DFT results

compound	symmetry	case	functional	result	measured
baddeleyite-type TiO₂	-	-	r²SCANh	calculated minimum direct band gap 3.68 eV; crystal density 4.61 g/cc; energy above the lowest-energy combination of other phases 47 meV/atom	density 4.72 g/cm³ (akaogiite); TiO2 (anatase, I41/amd): smallest direct gap 3.5 eV
OsFeCa₂O₆	P2₁, monoclinic	-	r²SCAN+U	magnetic moment 0.0 μB/atom	-
TiRu2Te	Fm-3m	-	r²SCAN	maximum atomic magnetic moment μ_max 0.86 μB; spontaneous magnetization 0.34 T; absolute spin polarisation at the Fermi level 54 %	-
In₃SnP₃F₁₈Cl₂	P1, triclinic	-	r²SCAN+rVV10	calculated VBM–CBM gap 3.5 eV	-
Gd2MnAl3	P63/mmc	-	r²SCAN	compression modulus 75 GPa	-
CuSbSe	Pbcn, orthorhombic	-	r²SCAN+rVV10	heat of formation -0.1 eV per atom	-
InCd₁₂Na	Fm3̄c, cubic	ion: Cd, by: vacancy, directions: 1	a learned potential (on structures that it relaxed and DFT didn't)	Em(V_Cd) along the lowest-barrier path (MLIP) 0.09 eV	-
PbCsSb	P6₃mc, hexagonal	temperature: 600, bands: hse06, carriers: holes, doping: 19	perturbation theory (r²SCAN)	high-frequency dielectric constant used as input to AMSET 11.0	-
SiSe₂O₆	Pa3̄, cubic	-	r²SCAN+rVV10	compression modulus 78 GPa	-
half-Heusler MgLiSb	F4̄3m, cubic	-	r²SCAN+rVV10	calculated VBM–CBM gap 1.5 eV	-
BaCu2Zn9	I41/amd	(211) surface	r²SCAN	surface energy σ 1.1 J m-2	-
IrAsS	R3m	-	DD-r²SCANH with spin-orbit coupling	calculated VBM–CBM gap 1.1 eV	-